DFT results

Task: estimate the DFT-r2SCAN result for cubic Ge4Li3Mg4 (P-43m, #215).
Answer: volume 22.2 Å³ per atom

Task: estimate the r²SCAN+rVV10 result for NaBeN (P-6m2).
Answer: volume 9.9 Å³ per atom

Task: estimate the DFT-r2SCAN result for monoclinic Na5PbSb (Cm, #8).
Answer: volume 27.4 Å³ per atom

Task: estimate the r²SCAN+rVV10 result for monoclinic As2CaO7Sr (C2, #5).
Answer: volume 15.0 Å³ per atom